- PaAuGe in Pnma: DFT-r2SCAN net spin moment 0.00 μ_B/atom
- Y<sub>4</sub>Co<sub>3</sub>Ga<sub>16</sub> (111) in #123, ISPIN = 1: DFT-r2SCAN work function 3.77 eV